DFT results

| Compound | Space group | System | Theory | Remark | Result | measured |
|---|---|---|---|---|---|---|
| Ta3Ni7 | P-1 | (10-1) surface, no spin | r²SCAN | - | workfunction 4.65 eV | - |
| cobalt aluminate spinel | - | neutral O-site vacancy, O-rich growth conditions | r²SCAN | - | formation energy E$_f$ 6.45 eV | - |
| Nb$_5$B$_6$ | Cmmm | dilute limit of Cd doping | r²SCAN | - | solution energy of Cd on the Nb site 3.08 eV; heat of solution of cadmium on the niobium sublattice at the solubility limit 3.08 eV; Cd_Nb defect relaxation volume ΔV$_{rel}$ 2.4 Å³ | - |
| Zn$_3$In$_2$Se$_6$ | Cm | - | r2SCAN+rVV10, with faces that a learned potential relaxed and DFT didn't | - | E$_f$ (5 nm NP, from slabs relaxed by MLIP, not DFT) -0.620 eV per atom | - |
| iron orthosilicate (Fe$_2$SiO$_4$) | R3m | - | r²SCAN | - | bulk modulus 207 GPa | Fe2SiO4 (ahrensite, Fd-3m): bulk modulus 200 GPa (adiabatic, ultrasonic interferometry) |
| Ag$_7$CdCr$_8$Hf$_8$S$_{32}$ | Fmm2 | - | r²SCAN | - | formation energy -1.20 eV per atom | - |
| Mg$_2$Si$_2$SbP$_3$ | C2 | - | HSE | - | magnetic moment 0.00 μB/atom | - |
| CrTeSe4 | P2/c | - | r2SCAN+rVV10 | - | formation energy -0.34 eV per atom | - |
| ZnTi$_6$N$_4$ | Cmcm | - | r2SCAN+rVV10 | - | shear modulus 130 GPa; modulus of elasticity 327 GPa | - |
| LiLa$_8$Hf$_{15}$Ir$_{16}$ | P-4m2 | - | GGA-PBEsol | - | average volume per atom 21.7 Å³/atom | - |
| chalcopyrite MgSnP$_2$ | - | - | r²SCAN | - | average volume per atom 25.0 Å³/atom | - |
| BaBiO$_2$(NO$_3$) | Cm | - | r²SCAN | - | ρ$_{calc}$ 5.49 g/cm3; decomposition energy (negative if stable) -20 meV/atom; energy of cohesion 4.40 eV per atom | - |
| Nb$_2$Ga$_3$Al$_3$ (101) surface | P-4m2 | - | r²SCAN | - | surface energy γ 1.81 J/m² | - |
| kesterite AgCuZnSnSe$_4$ (101) surface | - | - | r²SCAN | - | ΔE$_{ads}$ of undissociated H$_2$ at the r²SCAN level -0.06 eV | - |
| SrIrAl$_4$Ge$_2$ | P4/mmm | ISPIN = 1 | r²SCAN | - | average volume per atom 19.0 Å³/atom | - |
| Rb$_4$B$_9$S$_9$ | P-1 | - | r²SCAN | - | ρ$_{calc}$ 2.43 g/cm3; decomposition energy (negative if stable) -47 meV/atom; energy of cohesion 4.76 eV per atom | - |
| Sc3TaN4 | Cmmm | - | r2SCAN+rVV10 | - | shear modulus 191 GPa; modulus of elasticity 457 GPa | - |
| HfMoSi (210) surface | Pnma | - | RPBE | - | ΔE_N (RPBE) -1.58 eV | - |
| Na$_2$AgP (100) surface | Cmcm | - | r2SCAN+rVV10 | - | valence band maximum below the vacuum level 2.73 eV | - |
| low-temperature tetragonal La$_2$NiO$_4$ | - | - | r²SCAN | - | ρ$_{calc}$ 7.01 g/cm3; decomposition energy (negative if stable) -5 meV/atom; energy of cohesion 6.38 eV per atom | La2NiO4 (Fmmm): density 7.02 g/cm³ (powder, 298 K, from literature cell parameters, X-ray density) |
| MnP-type iron arsenide (210) surface | - | - | r²SCAN | - | workfunction 4.67 eV | - |
| S12A7 (Sr$_{12}$Al$_{14}$O$_{33}$) | I-4 | Fe substitutional on Al | the study of a defect (r2SCAN, along one configuration coordinate) | - | FWHM of the defect emission band at room temperature 0.86 eV; defect Huang-Rhys factor S 26.7 | - |
| Sr2Cu9Al | Cmmm | - | r²SCAN | - | average volume per atom 16.0 Å³/atom | - |
| Sc$_2$PtAs | P2$_1$/m | - | r²SCAN | - | ρ$_{calc}$ 7.81 g/cm3; decomposition energy (negative if stable) 132 meV/atom; energy of cohesion 5.47 eV per atom; D(E$_F$) 0.68 per eV per atom | - |
| Be32OSe31 | P-43m | - | r²SCAN | - | formation energy -0.97 eV per atom | - |
| WZn$_3$ (111) surface | Pm-3m | - | r²SCAN | - | workfunction 4.80 eV | - |
| Mg3CdO4 | Pmn21 | - | HSE | - | computed lowest direct bandgap 3.85 eV | - |
| Cu6AlGe | Pmm2 | - | r²SCAN | - | bulk modulus 148 GPa | - |
| B16TeSe15 | Cm | - | r2SCAN+D4 | - | bulk modulus 47 GPa | - |
| V$_3$W$_5$ | P4/mmm | - | r²SCAN | - | formation energy -0.09 eV per atom | - |
| Ca2LaTaO6 | Pc | - | r2SCAN+rVV10 | - | shear modulus 69 GPa; modulus of elasticity 178 GPa | - |
| chalcopyrite cadmium germanium arsenide | I-42d | Li interstitial | a hydrogen-like model (on r2SCAN's band mass) | a hydrogen-like estimate | donor transition level below the conduction band minimum 0.00 eV; trap depth of the deepest defect level, relative to the nearest band edge 0.00 eV | - |